Within PBE, Al2MgO6Zr in R32 is found to have a mass per unit volume of 4.558 g/cc, an average nearest-neighbour interatomic distance of 1.924 Å, a lattice parameter along the a axis of 5.147 Å, a c-axis lattice parameter of 12.65 Å and a ⟨d_NN⟩ (Mg site, 3-fold coordination) of 2.013 Å.
Within PBEsol, FeLa2O6Sc in Pm is found to have a mass per unit volume of 5.278 g/cc, an average nearest-neighbour interatomic distance of 2.038 Å, a lattice parameter along the a axis of 5.869 Å, a unit-cell parameter b of 3.998 Å, a c-axis lattice parameter of 6.648 Å and an angle β between the conventional lattice vectors a and c of 106.8 °.
OPb2Se in P-4m2 was studied in rVV10, where its mass per unit volume equals 8.475 g/cc, its average nearest-neighbour interatomic distance equals 2.777 Å, its lattice parameter along the a axis equals 4.901 Å, its c-axis lattice parameter equals 4.154 Å and its ⟨d_NN⟩ (Se site, 4-fold coordination) equals 2.777 Å.
Within PBE, Be3Se4Zn in P-43m is found to have a mass per unit volume of 4.493 g/cc, an average nearest-neighbour interatomic distance of 2.288 Å, a lattice parameter along the a axis of 5.324 Å and a ⟨d_NN⟩ (Be site, 4-fold coordination) of 2.268 Å.